Simulation summary

Crystal  Case  Theory  Remark  Result
CH3C(CH2)CH2(ads) → CH3C(CH)CH2(ads) + H(ads) on the Mo(321) surface  -  RPBE//rev-vdW-DF2  -  activation barrier from the adsorbed reactant 1.05 eV
H loss from SiH3Br* to give SiH2Br* and H* on Si-terminated C49-TiSi2(021) (a axis shortest, b axis longest)  -  rev-vdW-DF2  this method missed its lab check; the saddle has no imaginary mode on a rigid slab  activation barrier from the adsorbed reactant 0.02 eV; energy of the transition state relative to the gas-phase reactant -0.33 eV
the reaction CO2* → CO* + O* on Ru(0001) precovered with 5.9 CO per nm²  1.02 nm² cell  RPBE//rev-vdW-DF2  the reactant is unbound in this method, so this means little  activation barrier from the adsorbed reactant 0.17 eV
reaction Ni(Cp)* → Ni(cyclo[CCHCHCHCH])* + H* on Al/Ni-terminated NiAl(110) precovered with 3.2 I per nm²  in-plane cell area 0.94 nm²  optB88-vdW//rev-vdW-DF2  the same calculation in rev-vdW-DF2 missed its lab check on clean surfaces' barriers; the barrier may be too high, as the path starts above the reactants' lowest state  activation barrier from the adsorbed reactant 2.14 eV; reverse activation barrier from the separately adsorbed products 1.05 eV
dissociation of adsorbed BN into adsorbed B and N on Ir(211)  -  optB88-vdW//rev-vdW-DF2  the same calculation in rev-vdW-DF2 missed its lab check; the barrier may be too low, as DFT didn't follow the whole path  activation barrier from the adsorbed reactant 1.28 eV
the reaction CH2CCHCCH* → CH2CCHC* + CH* on Ni/Si-terminated NiSi(111)  -  r2SCAN+rVV10//rev-vdW-DF2  the same calculation in rev-vdW-DF2 missed its lab check; the saddle has no imaginary mode on a rigid slab; a much lower path may exist  activation barrier from the adsorbed reactant 2.06 eV; energy of the transition state relative to the gas-phase reactant -2.81 eV
the reaction HCN* → CN* + H* on Al-terminated γ-TiAl(110)  -  optB88-vdW//rev-vdW-DF2  the same calculation in rev-vdW-DF2 missed its lab check  activation barrier from the adsorbed reactant 1.01 eV; energy of the transition state relative to the gas-phase reactant -1.52 eV
reaction cyclo[C(CH2CH3)(Si)CHCHCHCH]* → (EtCp)* + Si* on Ni-terminated δ-Ni2Si(100) (axes b < a < c)  -  rev-vdW-DF2  this method missed its lab check  activation barrier from the adsorbed reactant 0.72 eV
the reaction CH2C(O)CHC(O)O* → CH2C(O)CHCO* + O* on Cu(111)  -  r2SCAN+rVV10//rev-vdW-DF2  the same calculation in rev-vdW-DF2 missed its lab check  activation barrier from the adsorbed reactant 1.31 eV
AlH(CH3)Cl* → Al(CH3)Cl* + H* on Al/Sc-terminated Al3Sc(111)  -  r2SCAN+rVV10//rev-vdW-DF2  the same calculation in rev-vdW-DF2 missed its lab check; the top lies below the separated reactants or products  activation barrier from the adsorbed reactant -0.01 eV; energy of the transition state relative to the gas-phase reactant -1.88 eV
the reaction cyclo[C(CHCH2)CCHCHCH]* → cyclo[C(CH)CCHCHCH]* + CH2* on Si-terminated IrSi(011) (axes b < a < c)  -  r2SCAN+rVV10//rev-vdW-DF2  the same calculation in rev-vdW-DF2 missed its lab check  activation barrier from the adsorbed reactant 1.50 eV
reaction Ru(acac)2(CO)* → Ru(acac)2* + CO* on Al-terminated RuAl(100)  acac: acetylacetonate  rev-vdW-DF2  this method missed its lab check; the saddle has no imaginary mode on a rigid slab  activation barrier from the adsorbed reactant 1.48 eV
cyclo[C(CC)CCHCHCH]* ⟶ CCHCHCHCCC* on CoAl(110) with mixed Al/Co termination  -  optB88-vdW//rev-vdW-DF2  the same calculation in rev-vdW-DF2 missed its lab check  activation barrier from the adsorbed reactant 0.84 eV
reaction MoH2Cp2* → MoH2(cyclo[CCHCHCHCH])(Cp)* + H* on Si-terminated tetragonal MoSi2(112) precovered with 15.7 Si per nm²  in-plane cell area 1.65 nm²  rev-vdW-DF2  this method missed its lab check on clean surfaces' barriers; the surface itself rearranges; the layer rearranges into a lower form than its reference; an adsorbed state may be short-lived; the barrier may be far too high, as the path may not begin at the reactant's lowest pose; the search may have missed a lower arrangement of the layer; the layer is metastable  activation barrier from the adsorbed reactant 2.29 eV
Me-amd* + SiI2* formation from SiI2N(C(CH3)(NCH3))(CH3)* on (100)-oriented, Co/Si-terminated CoSi  Me-amd: N,N'-dimethylacetamidinate  r2SCAN+rVV10//rev-vdW-DF2  the same calculation in rev-vdW-DF2 missed its lab check; the slab's lower magnetic state isn't used; further bonds break past the saddle  activation barrier from the adsorbed reactant 0.16 eV
N(CH3)2 transfer from adsorbed Al(N(CH3)2)2Br to the Al-terminated Al3Ti(110) surface to leave adsorbed Al(N(CH3)2)Br  -  RPBE//rev-vdW-DF2  -  activation barrier from the adsorbed reactant 0.83 eV; energy of the transition state relative to the gas-phase reactant -0.48 eV
the reaction HCl* → Cl* + H* on Si-terminated TiSi(210) (axes b < c < a)  -  r2SCAN+rVV10//rev-vdW-DF2  the same calculation in rev-vdW-DF2 missed its lab check; the saddle is mainly another motion than the bond's breaking  activation barrier from the adsorbed reactant 0.01 eV; energy of the transition state relative to the gas-phase reactant -0.50 eV
the reaction cyclo[C(CH3)(SiI3)CHCHCHCH]* → (MeCp)* + SiI3* on Si-terminated PtSi(011) (axes b < a < c)  -  optB88-vdW//rev-vdW-DF2  the same calculation in rev-vdW-DF2 missed its lab check  activation barrier from the adsorbed reactant 0.97 eV; energy of the transition state relative to the gas-phase reactant -0.93 eV
CH2NH* → CH2N* + H* on Al/Ir-terminated IrAl(110)  -  RPBE//rev-vdW-DF2  -  activation barrier from the adsorbed reactant 1.14 eV; energy of the transition state relative to the gas-phase reactant 0.31 eV
reaction Rh(EtCp)(cod)* → Rh(cyclo[C(CHCH3)CHCHCHCH])(cod)* + H* on Rh(111)  cod: 1,5-cyclooctadiene  r2SCAN+rVV10//rev-vdW-DF2  the same calculation in rev-vdW-DF2 missed its lab check; the slab's lower magnetic state isn't used  activation barrier from the adsorbed reactant 0.25 eV; energy of the transition state relative to the gas-phase reactant -1.71 eV
dissociation of SiI3N(C(CH3)(NCH3))(CH3)* into SiI2N(C(CH3)(NCH3))(CH3)* and I* on Si-terminated NiSi2(111)  -  r2SCAN+rVV10//rev-vdW-DF2  the same calculation in rev-vdW-DF2 missed its lab check; a lower, chelated state may have been missed  activation barrier from the adsorbed reactant 0.07 eV
surface decomposition of CH3C(CH3)N* to CH3C(CH2)N* + H* on the Al termination of θ-CuAl2(001)  -  RPBE//rev-vdW-DF2  -  activation barrier from the adsorbed reactant 0.93 eV
cleavage of fluorine from surface-bound AlCl3F, with AlCl3 and F both staying adsorbed, on Al3Ta(110) terminated by aluminum  -  r2SCAN+rVV10//rev-vdW-DF2  the same calculation in rev-vdW-DF2 missed its lab check  activation barrier from the adsorbed reactant 0.40 eV
bond cleavage in Mo(NH3)F6* yielding Mo(NH2)F6* and H* on the Mo/N-terminated (001) facet of β-phase Mo2N  -  optB88-vdW//rev-vdW-DF2  the same calculation in rev-vdW-DF2 missed its lab check; the barrier may be too low, as DFT didn't follow the whole path  activation barrier from the adsorbed reactant 1.79 eV
the reaction CH3OH* → CH3O* + H* on Ni(111)  -  optB88-vdW//rev-vdW-DF2  the same calculation in rev-vdW-DF2 missed its lab check  activation barrier from the adsorbed reactant 0.95 eV; energy of the transition state relative to the gas-phase reactant 0.32 eV
reaction Ta(N(CH3)2)N* → TaN* + N(CH3)2* on N-terminated ε-TaN(10-11)  -  rev-vdW-DF2  this method missed its lab check  activation barrier from the adsorbed reactant 0.75 eV